r2SCAN on r2SCAN+rVV10 geometries predicts that a surface Ti atom (bonded to 6 Si, and to O of the adsorbate; level with the adsorbate-free surface's top heavy atom) beside adsorbed atomic O on clean C54-TiSi₂(001) (θ = 0.64 nm⁻²) (remark: the thin slab distorts; the surface is metastable, as it has a lower form) has a Bader charge of Ti (ground state) of 1.42 e and a Bader charge of Ti (with the core hole, counting its charge) of 1.01 e.
DFT-r2SCAN gives an O atom (bonded to 3 Ga at 1.84 to 2.01 Å) in amorphous Ga-Zn mixed oxide with a molar Ga-to-Zn ratio of 1:1 (pristine, quenched model 2) (remark: such values missed their lab check; a learned potential made the glass) a quadrupole coupling C_Q of ¹⁷O of 5.96 MHz and a field-gradient asymmetry η of 0.24.
r2SCAN+rVV10 gives the reaction Hf-O + H2O → Hf-OH + H-O of one molecule with one Hf-O bond in HfO₂ in non-crystalline form (local geometry of one bond selected for a low transition state: length 2.08 Å, Hf–O–Hf angles involving it 106° and 147°, 6 O nearest neighbours at the attacked Hf, 3 Hf at the leaving O) (remark: barely checked against measurements; a learned potential made the glass; other bonds change too; probably about 0.2 eV too low, to judge by coupled cluster on molecules; the search is unsure in glasses with a metal; the attacked bond doesn't fully break) a transition-state energy (relative to the free gas and the empty glass) of -0.77 eV and an activation barrier (from the molecule's lowest state beside the bond) of 0.56 eV.
HSE06 on r2SCAN geometries gives a Zn atom (bonded to 4 O; 3.37 Å from the defect) at interstitial H (charge +1; as a hydroxyl; nearest metals In at 2.5 Å, In at 2.6 Å, In at 2.7 Å, Zn at 2.9 Å and Ga at 3.2 Å) in low-density non-crystalline InGaZnO₄ (mass density 4.75 g/cm³) (remark: such values missed their lab check; a learned potential made the glass) a quadrupole coupling C_Q of ⁶⁷Zn of 27.4 MHz.
LAK on r2SCAN geometries predicts that a Ga atom (neighbours O at 1.80, 1.83, 1.93 and 1.96 Å; nearest metal Ga at 2.91 Å; 2.04 Å from the defect) at an O vacancy (charge +2; the missing O was bonded to 3 Ga; nearest metals Ga at 2.0 Å, Ga at 2.2 Å, Ga at 2.3 Å, Ga at 3.2 Å and Ga at 3.9 Å) in amorphous In-Ga mixed oxide with a molar In-to-Ga ratio of 1:5 (remark: such values missed their lab check; a learned potential made the glass) has a quadrupole coupling C_Q of ⁷¹Ga of 34.5 MHz and a field-gradient asymmetry η of 0.74.
harmonic transition-state theory on rev-vdW-DF2 predicts that the decomposition of adsorbed Ta(NH₂)Br₅ to adsorbed Ta(NH₂)Br₄ and adsorbed Br on the nitrogen-terminated (101̄1) face of ε-TaN (remark: this method missed its lab check on barriers; no saddle, as the path falls straight to the products; a reactant or product has no intact minimum; further bonds break past the saddle) has a log10 of the forward rate constant in s⁻¹ (200 °C) of 12.3, a log10 of the forward rate constant in s⁻¹ (300 °C) of 12.2 and a log10 of the forward rate constant in s⁻¹ (400 °C) of 12.2.
B2GP-PLYP-D3(BJ)//ωB97X-D3(BJ) predicts that gaseous Y(SH)3 (name: tris(sulfanyl)yttrium) (remark: not checked against measurements) has a vertical ionization energy of 9.54 eV, an adiabatic ionization energy of 8.74 eV, a vertical electron affinity of 1.08 eV, an adiabatic electron affinity of 1.32 eV and an anion vertical detachment energy of 1.65 eV.
HSE06-D3(BJ)//r2SCAN+rVV10 predicts that the reaction GaCl3(g) → GaCl2* + Cl* (dissociative adsorption; GaCl2 goes to the Ga adatom and Cl to the Ga rest atom) at an adatom and the nearest rest atom (bare Ga and bare Ga) on clean GaN(0001)-2×2 with Ga adatoms (1.05 nm² cell) (remark: r2SCAN+rVV10 missed its lab check on barriers; the saddle may be that of another motion) has an activation barrier (from the adsorbed state) of 0.54 eV, a transition-state energy (relative to the separated reactants) of -2.92 eV and a reverse barrier of 0.96 eV.